DFT results

crystal; space group; functional; result
CdAlBiTe; R3m; r2SCAN+rVV10; "Pugh's ratio B/G 2.27; longitudinal sound velocity 3.43 km s⁻¹; shear-wave speed cs 1.80 km s⁻¹; average sound velocity 2.02 km s⁻¹; Debye temperature θD 187 K; minimum lattice thermal conductivity 0.38 W m⁻¹ K⁻¹"
lanthanum scandate (LaScO3); P6_3/mmc; r2SCAN meta-GGA; "mh (∥ ab) 4.1 m_0; hole effective mass along the c axis 1.2 m_0"